DFT results

crystal & space group & theory & computed band gap [eV] \\
\hline
FeCr$_2$MnMo$_2$ & C2/m & DFT-r2SCAN & 0.00 \\